| Compound | Space group | Method | Remark | Energy of formation [eV/atom] |
|---|---|---|---|---|
| tetragonal PdTaTiHf | P4mm, no. 99 | DFT-PBEsol | - | -0.3 |
| CsLaS2 | P63/mmc | rMS-RPBEl | doubtful: it includes the strain energy of another functional's geometry | -1.9 |
| Mo4RhPt3 | Amm2 | DFT-HSE06 | - | -0.4 |
| tetragonal lithium tetrathioantimonate | I4̄2m, no. 121 | RPA@r²SCAN | - | -1.1 |